Within PBEsol, NiPdSi in #189 (r2SCAN lattice parameters and atomic positions) is found to have a resistivity–mean free path product for transport along a, constant-λ approximation of 21.4 ×10⁻¹⁶ Ω m², a ρλ along the c axis at constant λ of 15.7 ×10⁻¹⁶ Ω m² and a ρ·λ (constant-MFP model, with ρ taken as 3/Tr σ) of 19.1 ×10⁻¹⁶ Ω m².
Within HSE06, CuBe in Pm-3m (r2SCAN structure) is found to have a ρ₀λ product (constant mean free path approximation) of 6.34 ×10⁻¹⁶ Ω m².
Fe2P-type Pt2Ge in P-62m (r2SCAN structure) was studied in r2SCAN, where its resistivity–mean free path product for transport along a, constant-λ approximation equals 26.4 ×10⁻¹⁶ Ω m², its ρλ along the c axis at constant λ equals 14.4 ×10⁻¹⁶ Ω m² and its ρ·λ (constant-MFP model, with ρ taken as 3/Tr σ) equals 20.7 ×10⁻¹⁶ Ω m².
La4MgIr in F-43m (r2SCAN structure) was studied in LAK, where its ρ₀λ product (constant mean free path approximation) equals 44.1 ×10⁻¹⁶ Ω m².
Within PBEsol, Au5K3Tl in #74 (r²SCAN geometry, a < c < b setting) is found to have a resistivity–mean free path product for transport along a, constant-λ approximation of 29.8 ×10⁻¹⁶ Ω m², a b-axis ρ₀λ figure of merit in the constant-mean-free-path approximation of 51.5 ×10⁻¹⁶ Ω m², a ρλ along the c axis at constant λ of 46.3 ×10⁻¹⁶ Ω m² and a ρ·λ (constant-MFP model, with ρ taken as 3/Tr σ) of 40.2 ×10⁻¹⁶ Ω m².
Within HSE06, HfOs2 in P63/mmc (r2SCAN structure) is found to have a resistivity–mean free path product for transport along a, constant-λ approximation of 21.0 ×10⁻¹⁶ Ω m², a ρλ along the c axis at constant λ of 11.5 ×10⁻¹⁶ Ω m² and a ρ·λ (constant-MFP model, with ρ taken as 3/Tr σ) of 16.5 ×10⁻¹⁶ Ω m².
Within PBEsol, Ir2La3 in #148 (r2SCAN lattice parameters and atomic positions) (remark: the structure isn't fully relaxed) is found to have a resistivity–mean free path product for transport along a, constant-λ approximation of 28.6 ×10⁻¹⁶ Ω m², a ρλ along the c axis at constant λ of 31.6 ×10⁻¹⁶ Ω m² and a ρ·λ (constant-MFP model, with ρ taken as 3/Tr σ) of 29.6 ×10⁻¹⁶ Ω m².
Mo2Ni6P3 in #59 (r²SCAN geometry, a < c < b setting) was studied in r2SCAN, where its resistivity–mean free path product for transport along a, constant-λ approximation equals 16.7 ×10⁻¹⁶ Ω m², its b-axis ρ₀λ figure of merit in the constant-mean-free-path approximation equals 28.9 ×10⁻¹⁶ Ω m², its ρλ along the c axis at constant λ equals 23.2 ×10⁻¹⁶ Ω m² and its ρ·λ (constant-MFP model, with ρ taken as 3/Tr σ) equals 21.8 ×10⁻¹⁶ Ω m².
CaCu2Ge2 in #139 was studied in TASK (remark: not checked against measurements), where its resistivity–mean free path product for transport along a, constant-λ approximation equals 14.7 ×10⁻¹⁶ Ω m², its ρλ along the c axis at constant λ equals 9.95 ×10⁻¹⁶ Ω m² and its direction-averaged ρ₀λ product (constant mean free path approximation) equals 12.7 ×10⁻¹⁶ Ω m².
Within r2SCAN, B2 AlRh in #221 (remark: not checked against measurements) is found to have a ρ₀λ product (constant mean free path approximation) of 17.3 ×10⁻¹⁶ Ω m².
Within LAK, InPd2 in #62 (geometry optimized at the r²SCAN level, axis convention b < a < c) is found to have a resistivity–mean free path product for transport along a, constant-λ approximation of 20.5 ×10⁻¹⁶ Ω m², a b-axis ρ₀λ figure of merit in the constant-mean-free-path approximation of 11.0 ×10⁻¹⁶ Ω m², a ρλ along the c axis at constant λ of 10.2 ×10⁻¹⁶ Ω m² and a ρ·λ (constant-MFP model, with ρ taken as 3/Tr σ) of 12.6 ×10⁻¹⁶ Ω m².
Within r2SCAN, Ni2Si in #62 (remark: not checked against measurements) is found to have a resistivity–mean free path product for transport along a, constant-λ approximation of 10.6 ×10⁻¹⁶ Ω m², a b-axis ρ₀λ figure of merit in the constant-mean-free-path approximation of 11.5 ×10⁻¹⁶ Ω m², a ρλ along the c axis at constant λ of 12.4 ×10⁻¹⁶ Ω m² and a direction-averaged ρ₀λ product (constant mean free path approximation) of 11.5 ×10⁻¹⁶ Ω m².
Within LAK, Au2Y3 in #127 (r2SCAN lattice parameters and atomic positions) is found to have a resistivity–mean free path product for transport along a, constant-λ approximation of 26.2 ×10⁻¹⁶ Ω m², a ρλ along the c axis at constant λ of 21.1 ×10⁻¹⁶ Ω m² and a ρ·λ (constant-MFP model, with ρ taken as 3/Tr σ) of 24.3 ×10⁻¹⁶ Ω m².
Sb3SeZr5 in #193 (r2SCAN lattice parameters and atomic positions) was studied in HSE06, where its resistivity–mean free path product for transport along a, constant-λ approximation equals 26.7 ×10⁻¹⁶ Ω m², its ρλ along the c axis at constant λ equals 14.5 ×10⁻¹⁶ Ω m² and its ρ·λ (constant-MFP model, with ρ taken as 3/Tr σ) equals 20.9 ×10⁻¹⁶ Ω m².
KSn2 in P63/mmc (r2SCAN structure) was studied in PBEsol, where its resistivity–mean free path product for transport along a, constant-λ approximation equals 16.6 ×10⁻¹⁶ Ω m², its ρλ along the c axis at constant λ equals 18.7 ×10⁻¹⁶ Ω m² and its ρ·λ (constant-MFP model, with ρ taken as 3/Tr σ) equals 17.2 ×10⁻¹⁶ Ω m².
Within r²SCAN+SOC, LaNb2O7Rb2 in #63 (r2SCAN-relaxed structure, c < b < a) is found to have a resistivity–mean free path product for transport along a, constant-λ approximation of 363000 ×10⁻¹⁶ Ω m², a b-axis ρ₀λ figure of merit in the constant-mean-free-path approximation of 33.7 ×10⁻¹⁶ Ω m², a ρλ along the c axis at constant λ of 32.1 ×10⁻¹⁶ Ω m² and a ρ·λ (constant-MFP model, with ρ taken as 3/Tr σ) of 49.3 ×10⁻¹⁶ Ω m².
Within r2SCAN, LaLi2O7Ta2 in #139 (r2SCAN lattice parameters and atomic positions) is found to have a resistivity–mean free path product for transport along a, constant-λ approximation of 26.3 ×10⁻¹⁶ Ω m², a ρλ along the c axis at constant λ of 13700 ×10⁻¹⁶ Ω m² and a ρ·λ (constant-MFP model, with ρ taken as 3/Tr σ) of 39.5 ×10⁻¹⁶ Ω m².
Within PBEsol, L21 Au2InY (r2SCAN lattice parameters and atomic positions) is found to have a ρ₀λ product (constant mean free path approximation) of 11.6 ×10⁻¹⁶ Ω m².
L10 AuCu in #123 was studied in HSE06 (remark: not checked against measurements; the lattice has imaginary phonons at 295 K in one or more functionals), where its resistivity–mean free path product for transport along a, constant-λ approximation equals 7.78 ×10⁻¹⁶ Ω m², its ρλ along the c axis at constant λ equals 9.01 ×10⁻¹⁶ Ω m² and its direction-averaged ρ₀λ product (constant mean free path approximation) equals 8.15 ×10⁻¹⁶ Ω m².
Within PBEsol, CaCuIn2 in #63 (r²SCAN geometry, a < c < b setting) is found to have a resistivity–mean free path product for transport along a, constant-λ approximation of 16.4 ×10⁻¹⁶ Ω m², a b-axis ρ₀λ figure of merit in the constant-mean-free-path approximation of 21.2 ×10⁻¹⁶ Ω m², a ρλ along the c axis at constant λ of 19.8 ×10⁻¹⁶ Ω m² and a ρ·λ (constant-MFP model, with ρ taken as 3/Tr σ) of 18.9 ×10⁻¹⁶ Ω m².
Within LAK, As6Mg4Rh7 in #229 (r2SCAN lattice parameters and atomic positions) is found to have a ρ₀λ product (constant mean free path approximation) of 28.4 ×10⁻¹⁶ Ω m².
NiAs-type CuSn (r2SCAN lattice parameters and atomic positions) was studied in HSE06, where its resistivity–mean free path product for transport along a, constant-λ approximation equals 8.64 ×10⁻¹⁶ Ω m², its ρλ along the c axis at constant λ equals 10.1 ×10⁻¹⁶ Ω m² and its ρ·λ (constant-MFP model, with ρ taken as 3/Tr σ) equals 9.09 ×10⁻¹⁶ Ω m².
MoNTa in #129 (r2SCAN lattice parameters and atomic positions) was studied in HSE06 (remark: the lattice has imaginary phonons at 295 K in one or more functionals), where its resistivity–mean free path product for transport along a, constant-λ approximation equals 9.52 ×10⁻¹⁶ Ω m², its ρλ along the c axis at constant λ equals 93.7 ×10⁻¹⁶ Ω m² and its ρ·λ (constant-MFP model, with ρ taken as 3/Tr σ) equals 13.6 ×10⁻¹⁶ Ω m².
Within LAK, B2 CaHg (r2SCAN lattice parameters and atomic positions) is found to have a ρ₀λ product (constant mean free path approximation) of 10.5 ×10⁻¹⁶ Ω m².